{"formula": "ordered Sn0.1Ge0.3Si0.6", "sg": "I-4m2, no. 119", "case": "neutral germanium self-interstitial (Ge_i), 30-atom simulation cell, with respect to the elemental phases", "xc": "PET-MAD-S 1.6 (machine-learned potential)", "formation energy [eV]": 3.48}
{"formula": "La3Pt3Ge", "sg": "P-1", "case": "neutral La vacancy (7-fold site), 28-atom cell, from the pure elements", "xc": "r2SCAN+rVV10", "formation energy [eV]": 3.56}
{"formula": "MoPd9Ag2", "sg": "P4/mmm, no. 123", "case": "neutral palladium monovacancy (VPd) (site 2 of 4), 24-atom simulation cell, with respect to the elemental phases", "xc": "r2SCAN", "formation energy [eV]": 1.08}
{"formula": "ordered Ga0.5Al0.5As", "sg": "P1, no. 1", "case": "neutral aluminum monovacancy (VAl) (site 2 of 3), 24-atom simulation cell, with respect to the elemental phases", "xc": "PET-OMat-S (machine-learned potential)", "formation energy [eV]": 3.59}
{"formula": "ordered Hf0.5Ti0.5Cr2", "sg": "F-43m, no. 216", "case": "neutral chromium-on-titanium antisite defect (CrTi), 24-atom simulation cell, with respect to the elemental phases", "xc": "SCAN+rVV10", "remark": "doubtful: it includes the strain energy of another functional's geometry", "formation energy [eV]": 1.76}
{"formula": "YAlSn2", "sg": "P4/mmm", "case": "neutral H interstitial, 32-atom cell, from the pure elements", "xc": "TM", "remark": "doubtful: it includes the strain energy of another functional's geometry", "formation energy [eV]": 0.66}
{"formula": "La2Ir4CuGa3", "sg": "P-4m2, no. 115", "case": "neutral gallium monovacancy (VGa) (4-fold site), 30-atom simulation cell, with respect to the elemental phases", "xc": "r2SCAN+SOC", "remark": "doubtful: it includes the strain energy of another functional's geometry", "formation energy [eV]": 2.83}
{"formula": "CaMg5Sc4", "sg": "P4/mmm, no. 123", "case": "neutral magnesium monovacancy (VMg) (site 2 of 3), 40-atom simulation cell, with respect to the elemental phases", "xc": "PBEsol", "formation energy [eV]": 1.49}
{"formula": "Ga2AlN3", "sg": "P-4m2, no. 115", "case": "neutral nitrogen monovacancy (VN) (site 2 of 3), 48-atom simulation cell, with respect to the elemental phases", "xc": "r2SCAN+D4", "remark": "doubtful: it includes the strain energy of another functional's geometry", "formation energy [eV]": 5.25}
{"formula": "Co2PtCu4Al3", "sg": "P3m1", "case": "neutral Co vacancy (11-fold site), 30-atom cell, from the pure elements", "xc": "PBEsol", "formation energy [eV]": -0.34}
{"formula": "CdZn2O3", "sg": "Cc, no. 9", "case": "neutral cadmium monovacancy (VCd), 36-atom simulation cell, with respect to the elemental phases", "xc": "PBEsol", "formation energy [eV]": 4.51}
{"formula": "Sr2PtI", "sg": "P2_1/m, no. 11", "case": "neutral strontium monovacancy (VSr) (7-fold site), 32-atom simulation cell, with respect to the elemental phases", "xc": "r2SCAN", "formation energy [eV]": 1.58}
{"formula": "CsVS2O8", "sg": "P-3, no. 147", "case": "neutral sulfur self-interstitial (S_i), 36-atom simulation cell, with respect to the elemental phases", "xc": "r2SCAN", "formation energy [eV]": 2.60}
{"formula": "Ti2V5W5", "sg": "P3m1", "case": "neutral Ti vacancy (14-fold site), 36-atom cell, from the pure elements", "xc": "PBEsol", "formation energy [eV]": 3.40}
{"formula": "ordered In0.875Ga0.125P", "sg": "Fmm2, no. 42", "case": "neutral phosphorus monovacancy (VP) (site 4 of 4), 32-atom simulation cell, with respect to the elemental phases", "xc": "r2SCAN+D3(BJ)-ATM", "formation energy [eV]": 2.87}
{"formula": "Cd6STe5", "sg": "P3m1, no. 156", "case": "neutral cadmium monovacancy (VCd) (site 4 of 6), 36-atom simulation cell, with respect to the elemental phases", "xc": "HSE06", "remark": "doubtful: it includes the strain energy of another functional's geometry", "formation energy [eV]": 3.34}
{"formula": "Pb7SnS6Se2", "sg": "P-1", "case": "neutral O interstitial, 32-atom cell, from the pure elements", "xc": "BLYP", "remark": "doubtful: it includes the strain energy of another functional's geometry", "formation energy [eV]": 0.07}
{"formula": "Ag2Cu2Al", "sg": "P3m1, no. 156", "case": "neutral silver monovacancy (VAg) (next to 6 Ag and 6 Cu), 40-atom simulation cell, with respect to the elemental phases", "xc": "r2SCAN+SOC", "remark": "doubtful: it includes the strain energy of another functional's geometry", "formation energy [eV]": 0.96}
{"formula": "V2W", "sg": "Fd-3m, no. 227", "case": "neutral vanadium monovacancy (v_V), W-rich limit, 24-atom supercell", "xc": "MACE-MPA-0 (machine-learned potential)", "formation energy [eV]": 2.48}
{"formula": "CrAl", "sg": "Imma, no. 74", "case": "neutral chromium monovacancy (VCr), Al-rich limit, 36-atom supercell", "xc": "PBEsol", "remark": "doubtful: the cells may be in different spin or electronic states, so their differences needn't come from the stated change", "formation energy [eV]": 1.28}
{"formula": "UH2O4", "sg": "Cmce, no. 64", "case": "neutral oxygen self-interstitial (O_i), 56-atom simulation cell, with respect to the elemental phases", "xc": "r2SCAN", "formation energy [eV]": 1.42}
{"formula": "YScAs2O8", "sg": "I-4m2, no. 119", "case": "neutral hydrogen at an interstitial site (H_i), 36-atom simulation cell, with respect to the elemental phases", "xc": "HSE06", "remark": "doubtful: it includes the strain energy of another functional's geometry", "formation energy [eV]": 1.39}
{"formula": "YAuAgAl", "sg": "F-43m, no. 216", "case": "neutral gold-on-aluminum antisite defect (AuAl), 32-atom simulation cell, with respect to the elemental phases", "xc": "PET-OMAD-S (machine-learned potential)", "formation energy [eV]": 0.00}
{"formula": "TiMo7", "sg": "P2/m, no. 10", "case": "neutral molybdenum monovacancy (VMo) (site 2 of 4), Mo-rich limit, 32-atom supercell", "xc": "r2SCAN", "formation energy [eV]": 3.62}